DFT results

1. CsPb2I5 (#140): LDA average volume per atom 37.1 A^3/atom
2. ferroelectric NaNO2, -1% uniaxial deformation along [010]: HSE06@PBE calculated minimum direct band gap 4.601 eV; vs experimental value: unstrained NaNO2 (Imm2): optical gap = 3.14 eV (293 K)
3. ordered Si0.5Ge0.5 (#51), biaxial ε_∥ = +2.4%, (100) plane: PET-MAD-S 1.6 (machine-learned potential) E_strain 12.05 meV/atom, average in-plane stress (tensile positive) 3.690 GPa
4. ordered W0.5Mo0.5Se2, 2D sheet, +1.5% uniaxial strain along the shortest lattice vector: GLLB-SC electron band mass 0.42 m₀
5. W3Mo (R-3m), +3.6% biaxial strain in the (11-20) plane: PET-MAD-S 1.6 (machine-learned potential) E_strain 48.74 meV/atom, average in-plane stress (tensile positive) 13.01 GPa
6. cubic PbTiO3 (#221): PBE shear modulus (VRH average) 91.00 GPa, VRH Young's modulus 232.3 GPa, C11 282.2 GPa, C12 118.7 GPa, C44 97.70 GPa; vs experimental value: C11 = 234 GPa (cubic paraelectric, 783 K), C44 = 62 GPa (cubic paraelectric, 783 K); PbTiO3 (P4mm): Young's modulus = 81 GPa (298 K)
7. ordered Ta0.5Nb0.5N (#5), uniaxially strained by -3.6% along [100], zero transverse strain: PET-OMat-S (machine-learned potential) E_strain 30.51 meV/atom, uniaxial stress σ (positive in tension) -26.22 GPa
8. NbWTi2O8 (#8): r²SCAN a-axis length 12.53 angstrom, unit cell dimension b 3.848 angstrom, unit-cell edge length c 6.596 angstrom, ρ 5.577 g cm⁻³, avg. NN distance r_NN 1.890 angstrom, β (conventional cell) 110.5 °
9. RuPt (#123): r2SCAN+rVV10 (remark: without LO-TO splitting) highest-frequency Γ mode without LO–TO splitting 209 cm⁻¹
10. BaSrTa2O6 (#38): MACE-MPA-0 (machine-learned potential) average volume per atom 13.9 A^3/atom
11. ordered Ga0.5Al0.5P (#156), -2% uniaxial deformation along [11-20]: PBEsol avg. transverse strain ε_T 0.473 %
12. NbZr3Si4 (#47): PET-OMat-S (machine-learned potential) ΔH_f -0.49 eV/atom